DFT results

formula & space group & system & theory & remark & result \\
\hline
Si(100)-(2×1):F with one F per dimer atom & - & etch step (*O)(*Si)(*SiF)SiF + HF(g) → (*Si)(*SiF)SiF2···*OH (HF adding across the Si-O back bond; O inserted in one of its back bonds), 1.18 nm² cell & rev-vdW-DF2//r²SCAN+rVV10 & r2SCAN+rVV10 missed its lab check on barriers & activation barrier (from the adsorbed state) 1.05 eV; transition-state energy (relative to the separated reactants) 0.68 eV; reverse barrier 0.44 eV \\
CH6N⁺(aq) & - & singlet; ligand, in any protonation state: methylamine & ωB97M-V/SMD//B3LYP-D4 with no outer waters & - & intrinsic atomic orbital charge on the most negative donor atom -0.46 e; intrinsic atomic orbital charge on the most positive H 0.388 e \\
gas-phase reaction SeMe(OSiMe3) → SeMe + OSiMe3 & - & - & PBE0-D3(BJ) & - & Se-O distance to the leaving ligand in the reactant 1.797 Å; total Wiberg-Mayer bond order to the leaving ligand 0.86; relaxed force constant of the bond that breaks 350 N/m; Bader charge on the leaving ligand in the reactant -0.50 e; electronic dissociation energy to unrelaxed fragments 286 kJ/mol \\
an isolated pair of neutral Si and Ni atoms & - & lowest electronic state found, relative to the separate atoms & scalar-relativistic Hartree-Fock & not checked against measurements & interaction energy (0.2 Å apart) 7486.7 eV; interaction energy (0.25 Å apart) 4750.8 eV; interaction energy (0.3 Å apart) 3098.6 eV; interaction energy (0.35 Å apart) 2101.0 eV; interaction energy (0.4 Å apart) 1466.9 eV; interaction energy (0.45 Å apart) 1051.5 eV \\
breakdown of SiH2(CH3)2 already adsorbed on copper (111) into SiH2CH3* and CH3* & - & - & RPBE//rev-vdW-DF2 & only an estimate, as no saddle converged; the reactant is unbound in this method, so this means little & activation barrier from the adsorbed reactant 1.14 eV \\
pair of neutral Ca and Cr atoms in vacuum & - & lowest electronic state found, positive if the Cr end is positive & scalar-relativistic r²SCAN & - & dipole moment (1.1 Å apart) 0.90 D; dipole moment (1.2 Å apart) 0.35 D; dipole moment (1.3 Å apart) -0.30 D; dipole moment (1.4 Å apart) -0.99 D; dipole moment (1.5 Å apart) -1.68 D; dipole moment (1.6 Å apart) -4.26 D \\
a Si vacancy near the interface of HfO2/SiO2 on Si0.75Ge0.25(001) strained to Si & - & 1.7 Å into the Si0.75Ge0.25 from interface 1, the upper (001) face of Si0.75Ge0.25 against SiO2, at a site bonded to 1 Ge + 3 Si & DFT-r2SCAN & one site in one model; shallow levels aren't counted; a nearby site is lower; a lower state of another sort isn't counted; includes a wider rearrangement of the stack & stable charge across the gap of Si0.75Ge0.25 -4 e \\
gas-phase dissociative ionization e⁻ + SiEt(OMe) → SiEt + OCH3⁺ (rearranged) + 2 e⁻ & - & - & r²SCAN-D4//ωB97X-D3(BJ) & not checked against measurements & thermochemical threshold energy at 0 K 11.88 eV \\
cobalt disilicide & - & close-packed step with a triangular microfacet (type B) between (111) terraces, fluorite structure, unreconstructed, terrace ending in a whole Si-Co-Si layer, one layer high, from the vicinal (553) surface with terraces 14.1 Å wide, second lowest-energy edge termination in PBEsol at midway chemical potentials, whose least coordinated atom is Si with 4 neighbours, with 1 more Si atom per period than the crystal and its terraces would have & r²SCAN+rVV10 on rescaled PBEsol geometries & rough, as it depends on the slab's thickness; such dipoles came out smaller than the few measured ones & step dipole moment per period (positive if it lowers the work function) 0.012 D \\
gas-phase dissociative electron attachment e⁻ + Zr(NEt2) → Zr⁻ + NEt2 & - & - & PBE0-D3(BJ)//ωB97X-D3(BJ) & not checked against measurements; a ground state's spin is unsure; an atom's spin-orbit lowering may be too small & thermochemical threshold energy at 0 K 2.85 eV \\
B-doped wurtzite Ga0.75Sc0.25N with B on 2.08% of cation sites & - & stress-free, one quasi-random Ga35Sc12BN48 cell & DFT-HSE06 & this method missed its lab check & calculated band gap (counting any defect levels) 3.6 eV \\
alpha-quartz silica & - & copper substitutional on silicon, charge +1, spin 2, about C2 symmetry, nucleus: O with 2 Si at 1.61 to 1.62 Å, 4.01 Å from the atom with the most spin, mean of 2 alike & DFT-HSE06 & a lower, rearranged state exists & isotropic ¹⁷O hyperfine coupling a -0.12 MHz; axial ¹⁷O hyperfine coupling b (A∥ = a + 2b) -1.55 MHz; quadrupole coupling eQVzz/h of ¹⁷O -5.18 MHz; field-gradient asymmetry η 0.40; net spin on the atom (in its Voronoi cell) 0.032 electrons; net p spin on the atom (in its PAW sphere) 0.029 electrons \\
the Σ19 (116)[1-10] symmetric tilt grain boundary in CsCl-type RuAl & - & - & RPBE & not checked against measurements; may not be converged & work of separation 3.27 J/m² \\
gaseous Nb(NtBu)F3 & - & name: (tert-butylimido)trifluoroniobium & ωB97X-D3(BJ) & - & Hirshfeld charge on the Nb atom 1.00 e; Hirshfeld charge on the tert-butylimido ligand -0.18 e; Hirshfeld charge on each F atom -0.27 e \\
gallium arsenide & F-43m & Si substituting for As at an extrinsic stacking fault (ESF) on (111), charge -1, relative to its site in the bulk on the polar fault's lower-energy side & HSE06 on r²SCAN geometries (VASP) & not checked against measurements; uncertain by about 0.005 eV from the potential step across the fault & site energy (1.2 Å from the fault's middle towards the cation face, in cubic stacking) 0.008 eV; site energy (2.0 Å from the fault's middle towards the anion face, in hexagonal stacking) 0.020 eV; site energy (5.3 Å from the fault's middle towards the anion face, in cubic stacking) 0.005 eV \\
substitutional nitrogen impurity (N_O) in amorphous In-Ga-Zn-O of composition In:Ga:Zn = 2:2:1 & - & at an O site originally bonded to Ga at 1.93 Å, In at 2.09 Å, Zn at 2.15 Å, In at 2.15 Å, Fermi level at the conduction band minimum, against ½N2 and ½O2 & HISS & a learned potential made the glass; not checked against measurements, and a related check on crystals missed; one site in one model & formation energy (charge +1) 6.27 eV; formation energy (charge -1) 3.97 eV \\
Si dangling bond (backed by two Si and one O) with added H near the interface of HfO2/SiO2 on Si(001) & - & 0.6 Å into the Si from interface 1, the upper (001) face of Si against SiO2 & DFT-r2SCAN & one site in one model; a lower structure may be missing; the same calculation in HSE06 missed its lab check & binding energy (positive if bound) relative to a free H atom (charge 0 before and after) 3.55 eV; binding energy (positive if bound) relative to a free H atom (Fermi level at the VBM of Si) 3.44 eV; binding energy (positive if bound) relative to a free H atom (Fermi level at mid-gap of Si) 3.55 eV; binding energy (positive if bound) relative to a free H atom (Fermi level at the CBM of Si) 3.55 eV \\
pair of neutral Ni and Sr atoms in vacuum & - & lowest electronic state found, relative to the separate atoms & scalar-relativistic LDA & not checked against measurements & interaction energy (0.6 Å apart) 952.9 eV; interaction energy (0.7 Å apart) 534.1 eV; interaction energy (0.8 Å apart) 296.7 eV; interaction energy (0.9 Å apart) 171.0 eV; interaction energy (1 Å apart) 101.5 eV; interaction energy (1.1 Å apart) 60.98 eV \\
a-InGaZnO4 model prepared by cooling at 3 K/ps & - & In atom (bonded to 5 O; 2.33 Å from the defect) at an O vacancy holding two H (charge +2; as one H on metal and a hydroxyl; the missing O was bonded to 3 Ga; nearest metals Ga at 1.6 Å, Ga at 2.1 Å, Ga at 2.7 Å, Ga at 2.9 Å and In at 3.4 Å) & LAK on r²SCAN geometries & such values missed their lab check, which had only other elements; a learned potential made the glass; includes a lasting rearrangement of the glass & quadrupole coupling C_Q of ¹¹⁵In 257 MHz \\
the reaction CH2CC(O)CCHCHC* + O* → CHCC(O)CCHCHC* + OH* on Ir(111) & - & - & r²SCAN+rVV10//rev-vdW-DF2 & not checked against measurements & reaction energy (each species adsorbed separately) 0.01 eV \\
La-substituted GaN in the layered hexagonal phase, kept flat, with La at 8.33% cation-site occupancy & - & clamped to the wurtzite phase's (0001) plane at -3% biaxial strain, one quasi-random Ga44La4N48 cell & r²SCAN+rVV10 & not checked against measurements & energy relative to the wurtzite film 558.2 meV per formula unit \\
decomposition of adsorbed Ti(NH3)Br4 to adsorbed TiBr4 and adsorbed NH3 on N/Ti-terminated TiN(100) & - & - & r²SCAN+rVV10//rev-vdW-DF2 & this method puts whole depositions too far uphill & reaction energy (each species adsorbed separately) 0.15 eV \\
hydroxylated anatase TiO2(001) (4.7 terminal OH per nm²) with adsorbed SiH4 & - & coverage 0.78 per nm², intact & r²SCAN+rVV10 & not checked against measurements; the real surface's reconstruction is left out & adsorption energy (negative if bound) -0.26 eV \\
•Si≡C3 center with O added close to the SiO2/4H-SiC{0001} interface & - & 0.8 Å into the 4H-SiC from interface 1, the Si face, (0001), of 4H-SiC against SiO2 & DFT-r2SCAN & one site in one model; a lower structure may be missing; the passivant also bonds to other atoms; the defect moves or rebonds away from this site; the same calculation in HSE06 missed its lab check & transition level above valence band of 4H-SiC (+1/-1) 0.08 eV \\